Simulation summary

At the r2SCAN level, a (1 3 1)-oriented surface of orthorhombic ThSn2O6 (Pca21, No. 29) shows a specific surface energy of 1.27 J/m².